First-principles data

[GGA-PBE] Nb₆SiAs [Pm3̄, cubic], on the lattice of V6SiAs: ⟨dNN⟩ = 2.414 Å, average distance from the Nb site to its 14 nearest neighbors = 2.741 Å
[GGA-PBE] NbSSe, free-standing 2D crystal, -1% biaxial strain in its plane: ⟨dNN⟩ = 2.517 Å, thickness d from the bottommost to the topmost atom = 3.255 Å, shortest Nb–X distance (X in the first shell) = 2.468 Å, longest Nb–X distance (X = first-shell neighbor) = 2.614 Å
[r²SCAN] Mo₂NbN₃ [P6̄, hexagonal], +1.5% uniaxial strain along [0001], other dimensions held: ⟨dNN⟩ = 2.040 Å, shortest N–X distance (X in the first shell) = 1.975 Å, longest N–X distance (X = first-shell neighbor) = 2.177 Å
[GGA-PBEsol] VWC2 [P-6m2], +2.25% shear strain between [1-100] and [0001]: ⟨dNN⟩ = 2.037 Å, shortest V–X distance (X in the first shell) = 2.037 Å, longest V–X distance (X = first-shell neighbor) = 2.080 Å
[GGA-PBEsol] Al₃P₂As [Imm2, orthorhombic], -2.25% uniaxial strain along [001], other dimensions held: ⟨dNN⟩ = 2.364 Å, shortest P–X distance (X in the first shell) = 2.352 Å, longest P–X distance (X = first-shell neighbor) = 2.361 Å
[GGA-PBEsol] LaNi₄Au [P6̄m2, hexagonal], on the lattice of LaNi4Cu: ⟨dNN⟩ = 2.471 Å, average distance from the Au site to its 6 nearest neighbors = 2.472 Å
[DFT-LDA] Y₂InN₃ [P3̄m1, trigonal], +2% uniaxial strain along [0001], other dimensions held: ⟨dNN⟩ = 2.387 Å, shortest Y–X distance (X in the first shell) = 2.372 Å, longest Y–X distance (X = first-shell neighbor) = 2.419 Å
[r²SCAN] TaVCN [Pmm2, orthorhombic], +1.5% uniaxial strain along [100], other dimensions held: ⟨dNN⟩ = 2.162 Å, shortest Ta–X distance (X in the first shell) = 2.191 Å, longest Ta–X distance (X = first-shell neighbor) = 2.255 Å
[GGA-PBEsol] BaSnGe3O9 [P-6c2], +3.6% biaxial strain in the (10-10) plane, other dimensions held: ⟨dNN⟩ = 1.869 Å, shortest Ba–X distance (X in the first shell) = 2.857 Å, longest Ba–X distance (X = first-shell neighbor) = 2.923 Å
[GGA-PBE] Sn₃Si₂C₃ [Amm2, orthorhombic], on the lattice of Ge3Si2C3: ⟨dNN⟩ = 1.899 Å, average distance from the Sn site to its 2 nearest neighbors = 2.132 Å
[GGA-PBEsol] ordered NaCl₀.₇₅Br₀.₂₅ [P4/mmm, tetragonal], on the lattice of Ag4Cl3Br: ⟨dNN⟩ = 2.910 Å, avg. 1NN shell distance (Na site) = 3.049 Å
[GGA-PBE] InGaNAs [R3m], -3% biaxial strain in the (0001) plane, other dimensions held: ⟨dNN⟩ = 2.124 Å, shortest As–X distance (X in the first shell) = 2.370 Å, longest As–X distance (X = first-shell neighbor) = 2.630 Å
[GGA-PBEsol] HfSSe [Cm, monoclinic], on the lattice of TiSSe: ⟨dNN⟩ = 2.515 Å, average distance from the Hf site to its 6 nearest neighbors = 2.540 Å
[GGA-PBE] Cd₄Zn₄STe₇ [Cm, monoclinic], +2% biaxial strain in the (100) plane, other dimensions held: ⟨dNN⟩ = 2.689 Å, shortest Zn–X distance (X in the first shell) = 2.419 Å, longest Zn–X distance (X = first-shell neighbor) = 2.785 Å
[r²SCAN] CrAsS₄, free-standing 2D crystal, +2.25% biaxial strain in its plane (remark: not the ground state): ⟨dNN⟩ = 2.222 Å, thickness d from the bottommost to the topmost atom = 3.576 Å, shortest S–X distance (X in the first shell) = 2.151 Å, longest S–X distance (X = first-shell neighbor) = 2.496 Å
[GGA-PBEsol] Ir₂PtNiAl₄ [Pm, monoclinic], on the lattice of Ir2PtNiSi4: ⟨dNN⟩ = 2.425 Å, average distance from the Al site to its 8 nearest neighbors = 2.530 Å
[GGA-PBE] Ti2SiGe [Pmmm], +1% biaxial strain in the (001) plane, other dimensions held: ⟨dNN⟩ = 2.659 Å, shortest Ge–X distance (X in the first shell) = 2.659 Å, longest Ge–X distance (X = first-shell neighbor) = 2.938 Å
[DFT-LDA] ZrTiGeSi₃ [C2, monoclinic], +2% biaxial strain in the (001) plane, other dimensions held: ⟨dNN⟩ = 2.606 Å, shortest Si–X distance (X in the first shell) = 2.587 Å, longest Si–X distance (X = first-shell neighbor) = 3.350 Å
[GGA-PBE] TlInAsBr [Fmmm], +3% biaxial strain in the (001) plane, other dimensions held: ⟨dNN⟩ = 2.947 Å, shortest In–X distance (X in the first shell) = 2.681 Å, longest In–X distance (X = first-shell neighbor) = 3.100 Å
[GGA-PBEsol] ordered RuGe₀.₁₂₅Si₀.₈₇₅ [R3, rhombohedral], on the lattice of Co8GeSi7: ⟨dNN⟩ = 2.288 Å, average distance from the Ru site to its 13 nearest neighbors = 2.523 Å
[PBE+D3(BJ)] ordered InSe₀.₅S₀.₅ [R3m, rhombohedral], +3.38% shear strain between [1-100] and [0001]: ⟨dNN⟩ = 2.596 Å, shortest Se–X distance (X in the first shell) = 2.637 Å, longest Se–X distance (X = first-shell neighbor) = 2.642 Å
[GGA-PBE] BaPbO₃ [Imma, orthorhombic], +2.4% biaxial strain in the (001) plane, other dimensions held: ⟨dNN⟩ = 2.346 Å, shortest O–X distance (X in the first shell) = 2.242 Å, longest O–X distance (X = first-shell neighbor) = 2.263 Å
[GGA-PBE] MnPtTe₂ [P3̄m1, trigonal], +1.5% uniaxial strain along [11-20], other dimensions held: ⟨dNN⟩ = 2.801 Å, shortest Mn–X distance (X in the first shell) = 2.776 Å, longest Mn–X distance (X = first-shell neighbor) = 2.850 Å
[GGA-PBEsol] NaSbO₃ [R3̄, rhombohedral], on the lattice of NaBiO3: ⟨dNN⟩ = 2.123 Å, average distance from the Sb site to its 6 nearest neighbors = 2.060 Å
[GGA-PBEsol] Ta2O5 [I4/mmm] (remark: doubtful): ⟨dNN⟩ = 1.909 Å, minimum Ta–neighbor distance d_min = 1.887 Å
[GGA-PBEsol] Sb₂S₃, free-standing 2D crystal: ⟨dNN⟩ = 2.695 Å, thickness d from the bottommost to the topmost atom = 6.465 Å, a = 3.863 Å, avg. 1NN shell distance (S site) = 2.758 Å
[GGA-PBE] MgZnSi₂N₄ [Pc, monoclinic], +1.8% shear strain between [010] and [001]: ⟨dNN⟩ = 1.832 Å, shortest Mg–X distance (X in the first shell) = 2.071 Å, longest Mg–X distance (X = first-shell neighbor) = 2.127 Å
[GGA-PBE] HfRuTiN₃ [P3m1, trigonal], on the lattice of HfZrTiN3: ⟨dNN⟩ = 2.131 Å, average distance from the Ru site to its 6 nearest neighbors = 2.270 Å
[r²SCAN] AgGaS₂ [I4̄2d, tetragonal], on the lattice of AgGaSe2: ⟨dNN⟩ = 2.457 Å, average distance from the S site to its 4 nearest neighbors = 2.542 Å
[DFT-LDA] Cd₂AuAg [Fm3̄m, cubic], on the lattice of Mg2AuAg: ⟨dNN⟩ = 2.790 Å, average distance from the Cd site to its 8 nearest neighbors = 2.790 Å
[GGA-PBE] Mn3Ge [Pm-3m], on the lattice of Ni3Ge: ⟨dNN⟩ = 2.530 Å, average distance from the Mn site to its 12 nearest neighbors = 2.530 Å
[GGA-PBE] VSe [P6₃/mmc, hexagonal], on the lattice of VS: ⟨dNN⟩ = 2.385 Å, average distance from the Se site to its 6 nearest neighbors = 2.385 Å